DFT results

Task: estimate the r²SCAN+rVV10 shifted to the HSE06 gap result for C9H7N3OS (space group P-1).
Answer: reciprocal dispersive power 7.4

Q: What does DFT-r2SCAN give for Hf1 In1 Ti1 Zn2 (space group Amm2)?
A: The ΔE_hull is 33 meV/atom.

Q: What does DFT-r2SCAN give for As2 Au1 Sm1 (space group Cmce)?
A: The principal component of the electric field gradient at the gold site is 4.73 ×10²¹ V/m², the quadrupole asymmetry parameter for gold is 0.28, the absolute value of eQV_zz/h at the gold nucleus is 62.5 MHz and the highest zero-field quadrupole resonance frequency of the Au nuclei is 31.7 MHz.

Q: What does DFT-r2SCAN give for Ca2 Mn1 O6 Rh1 (space group C2/m)?
A: The spin-wave stiffness is 224 meV Å² and the exchange stiffness parameter is 3.3 pJ/m.

Q: What does r²SCAN+rVV10 give for Ba7 La1 Rh3 (space group R3m)?
A: The μ_0M_s is 0.004 T and the spin polarization at EF is 12 %.

Task: estimate the r²SCAN with HSE06 band edges result for Nb on Ti's site in La2Ti2SiO9 (space group C2/m) (site 4i at 0.42 0 0.55, in the growth that favours it most) (remark: further charges may be stable).
Answer: midgap formation energy -1.70 eV

Task: estimate the DFT-r2SCAN result for Au4 Ba5 Mg4 (space group I4/m).
Answer: absolute value of eQV_zz/h at the gold nucleus 216 MHz and highest zero-field quadrupole resonance frequency of the Au nuclei 111 MHz

Task: estimate the DFT-r2SCAN result for Au4InSn12 (space group Im-3).
Answer: principal component of the electric field gradient at the gold site 8.27 ×10²¹ V/m², quadrupole asymmetry parameter for gold 0.00, absolute value of eQV_zz/h at the gold nucleus 109 MHz and highest zero-field quadrupole resonance frequency of the Au nuclei 54.7 MHz

Task: estimate the DFT-r2SCAN result for the 197Au Mössbauer spectrum of Rh3AuGe4 (space group Pm).
Answer: Au Mössbauer ΔEQ 1.69 mm/s, principal component of the electric field gradient at the gold site 15.0 ×10²¹ V/m² and quadrupole asymmetry parameter for gold 0.61

Q: What does DFT-HSE06 give for Ca3 N6 Pu2 Zn1 (space group C2/m)?
A: The calculated E_gap is 2.59 eV.

Task: estimate the DFT-HSE06 result for RbPt4O8 (space group R-3m).
Answer: calculated E_gap 0.26 eV

Task: estimate the DFT-r2SCAN result for Au1 In4 La1 (space group Cmcm).
Answer: absolute value of eQV_zz/h at the gold nucleus 31.1 MHz and highest zero-field quadrupole resonance frequency of the Au nuclei 16.0 MHz

Q: What does DFT-r2SCAN give for Al1 Cr1 Hf1 (space group Amm2)?
A: The Weiss constant θ is -710 K.

Q: What does DFT-r2SCAN give for O8 P2 Sc1 Sr1 (space group C2/m)?
A: The spin-wave stiffness is 337 meV Å² and the exchange stiffness parameter is 0.81 pJ/m.

Q: What does r²SCAN+rVV10 give for Ba4 P1 Pd1 (space group P2/m)?
A: The ρλ along the worst axis is 197 ×10⁻¹⁶ Ω m².

Task: estimate the r²SCAN+rVV10 with HSE06 band edges result for the Cd(0001)/LiTaO3(11−20) interface.
Answer: n-type SBH 1.20 eV

Q: What does r²SCAN with HSE06 band edges give for a Hf-on-Ti antisite in HfTiO4 (hafnium titanate) (space group P-1) (at the chemical potential limit most favorable to the defect) (remark: further charges may be stable)?
A: The midgap formation energy is 0.37 eV.

Q: What does DFT-r2SCAN give for Y2CoZn (space group P21/m)?
A: The mean spins by Hirshfeld partitioning (Co) is 1.19 μB.

Task: estimate the r²SCAN+rVV10 with HSE06 band edges result for an IrO2(101)/PbS(110) Schottky contact (remark: this method failed a lab check: a barrier's change between two metals on one substrate).
Answer: n-type SBH 0.05 eV

Q: What does DFT-HSE06 give for a statistically disordered mixed crystal of CdSnxGe1−xAs2 (x = 0.65) (space group I-42d)?
A: The calculated E_gap is 0.32 eV.

Task: estimate the DFT-r2SCAN result for C4 Ca1 Cr4 (space group I4/m).
Answer: Weiss constant θ 243 K

Q: What does DFT-r2SCAN give for Au1 Ca2 Ga3 Pd4 (space group P-4m2)?
A: The principal component of the electric field gradient at the gold site is -2.88 ×10²¹ V/m² and the quadrupole asymmetry parameter for gold is 0.00.

Task: estimate the DFT-HSE06 result for a substitutional Cl impurity at the O site in LiNbO2 (lithium niobite) (space group R3m) (Wyckoff position 3a (0, 0, 0.42)).
Answer: charge-state transition level (0/1-) under the CBM 0.39 eV

Task: estimate the r²SCAN with HSE06 band edges result for W on Mg's site in Sr2MgWO6 (space group I4/m).
Answer: luminescence band width at 300 K for capture of a hole by the defect with charge +1 0.58 eV